Sr$_4$Al$_2$Ge$_2$BiAs [Pm] was studied in DFT (LDA) (remark: doubtful: it includes the strain energy of another functional's geometry), where its ΔE$_{mix}$ vs. P21/m Sr$_2$AlGeAs and P21/m Sr$_2$AlGeBi equals 72.59 meV/atom.